DFT results

Crystal, Symmetry, Theory, Calculated E_gap [eV]
Ta2Al3, P4/m, HSE06, 0.00